DFT results

Y2O2Te (yttrium oxytelluride) (I4/mmm), +2% biaxial strain in the (110) plane
functional: r2SCAN meta-GGA
ε_s: 30